Calculated properties

r2SCAN meta-GGA run on Sr3Mg4Au4 [Immm] finished: ħω_p = 3.46 eV, RMS Fermi velocity = 5.12 ×10⁵ m/s, electrical resistivity times electron MFP = 23.1 ×10⁻¹⁶ Ω m², lowest Drude plasma frequency = 3.03 eV, largest principal plasma frequency = 4.16 eV, ρ0λ along the best axis = 16.9 ×10⁻¹⁶ Ω m²
r2SCAN+rVV10 run on zinc blende BiGa finished: ħω_p = 1.05 eV, RMS Fermi velocity = 4.83 ×10⁵ m/s, electrical resistivity times electron MFP = 239 ×10⁻¹⁶ Ω m²
r2SCAN meta-GGA run on AgGa2Zr2 [C2/m] finished: ħω_p = 2.91 eV, RMS Fermi velocity = 3.84 ×10⁵ m/s, electrical resistivity times electron MFP = 23.4 ×10⁻¹⁶ Ω m², lowest Drude plasma frequency = 2.65 eV, largest principal plasma frequency = 3.33 eV, ρ0λ along the best axis = 17.2 ×10⁻¹⁶ Ω m²
r2SCAN+rVV10 run on La6Ge2BiTe3 [C2/m] finished: ħω_p = 2.55 eV, RMS Fermi velocity = 5.97 ×10⁵ m/s, electrical resistivity times electron MFP = 46.6 ×10⁻¹⁶ Ω m², lowest Drude plasma frequency = 2.20 eV, largest principal plasma frequency = 2.82 eV, ρ0λ along the best axis = 39.4 ×10⁻¹⁶ Ω m²
r2SCAN meta-GGA run on As2GaTi5 [I4/mcm] finished: ħω_p = 2.45 eV, RMS Fermi velocity = 2.71 ×10⁵ m/s, electrical resistivity times electron MFP = 23.8 ×10⁻¹⁶ Ω m², lowest Drude plasma frequency = 1.46 eV, largest principal plasma frequency = 3.71 eV, ρ0λ along the best axis = 11.1 ×10⁻¹⁶ Ω m²
r2SCAN meta-GGA run on La4CuAl3 [P4/mmm] finished: ħω_p = 3.40 eV, RMS Fermi velocity = 4.57 ×10⁵ m/s, electrical resistivity times electron MFP = 22.2 ×10⁻¹⁶ Ω m², lowest Drude plasma frequency = 3.31 eV, largest principal plasma frequency = 3.58 eV, ρ0λ along the best axis = 21.7 ×10⁻¹⁶ Ω m²
r2SCAN meta-GGA run on Ba2BiIn3Pt4 [P-4m2] finished: ħω_p = 3.74 eV, RMS Fermi velocity = 6.09 ×10⁵ m/s, electrical resistivity times electron MFP = 22.0 ×10⁻¹⁶ Ω m², lowest Drude plasma frequency = 1.93 eV, largest principal plasma frequency = 4.38 eV, ρ0λ along the best axis = 16.2 ×10⁻¹⁶ Ω m²
r2SCAN meta-GGA run on Sc4RhPd2 [Cmmm] finished: ħω_p = 4.00 eV, RMS Fermi velocity = 4.44 ×10⁵ m/s, electrical resistivity times electron MFP = 14.5 ×10⁻¹⁶ Ω m², lowest Drude plasma frequency = 2.86 eV, largest principal plasma frequency = 4.76 eV, ρ0λ along the best axis = 11.2 ×10⁻¹⁶ Ω m²
r2SCAN meta-GGA run on Ba2Pt4ZnAs3 [P-4m2] finished: ħω_p = 3.96 eV, RMS Fermi velocity = 5.16 ×10⁵ m/s, electrical resistivity times electron MFP = 17.3 ×10⁻¹⁶ Ω m², lowest Drude plasma frequency = 3.14 eV, largest principal plasma frequency = 4.31 eV, ρ0λ along the best axis = 14.2 ×10⁻¹⁶ Ω m²
r2SCAN meta-GGA run on CuNiSn2Y [I-4m2] finished: ħω_p = 5.22 eV, RMS Fermi velocity = 7.35 ×10⁵ m/s, electrical resistivity times electron MFP = 13.7 ×10⁻¹⁶ Ω m², lowest Drude plasma frequency = 4.68 eV, largest principal plasma frequency = 6.15 eV, ρ0λ along the best axis = 10.1 ×10⁻¹⁶ Ω m²
r2SCAN meta-GGA run on Sc4Ni2PdZn [R-3m] finished: ħω_p = 4.85 eV, RMS Fermi velocity = 4.45 ×10⁵ m/s, electrical resistivity times electron MFP = 9.92 ×10⁻¹⁶ Ω m², lowest Drude plasma frequency = 4.51 eV, largest principal plasma frequency = 5.01 eV, ρ0λ along the best axis = 9.31 ×10⁻¹⁶ Ω m²
r2SCAN meta-GGA run on Ru2Sc3Si3 [Cmcm] finished: ħω_p = 2.24 eV, RMS Fermi velocity = 2.97 ×10⁵ m/s, electrical resistivity times electron MFP = 31.3 ×10⁻¹⁶ Ω m², lowest Drude plasma frequency = 1.56 eV, largest principal plasma frequency = 2.95 eV, ρ0λ along the best axis = 19.1 ×10⁻¹⁶ Ω m²
r2SCAN meta-GGA run on La2Rh4ScSi3 [P-4m2] finished: ħω_p = 3.42 eV, RMS Fermi velocity = 4.02 ×10⁵ m/s, electrical resistivity times electron MFP = 17.5 ×10⁻¹⁶ Ω m², lowest Drude plasma frequency = 2.91 eV, largest principal plasma frequency = 3.65 eV, ρ0λ along the best axis = 15.0 ×10⁻¹⁶ Ω m²
r2SCAN meta-GGA run on AgAuCu2 [P4/mmm] finished: ħω_p = 8.25 eV, RMS Fermi velocity = 11.8 ×10⁵ m/s, electrical resistivity times electron MFP = 8.93 ×10⁻¹⁶ Ω m², lowest Drude plasma frequency = 8.12 eV, largest principal plasma frequency = 8.32 eV, ρ0λ along the best axis = 8.83 ×10⁻¹⁶ Ω m²
r2SCAN meta-GGA run on Y7Ir2Bi2 [Imm2] finished: ħω_p = 1.47 eV, RMS Fermi velocity = 2.22 ×10⁵ m/s, electrical resistivity times electron MFP = 54.9 ×10⁻¹⁶ Ω m², lowest Drude plasma frequency = 1.08 eV, largest principal plasma frequency = 1.72 eV, ρ0λ along the best axis = 43.1 ×10⁻¹⁶ Ω m²
r2SCAN meta-GGA run on Zr6CuIn2 [P-62m] finished: ħω_p = 3.64 eV, RMS Fermi velocity = 3.35 ×10⁵ m/s, electrical resistivity times electron MFP = 13.3 ×10⁻¹⁶ Ω m², lowest Drude plasma frequency = 1.91 eV, largest principal plasma frequency = 5.69 eV, ρ0λ along the best axis = 5.92 ×10⁻¹⁶ Ω m²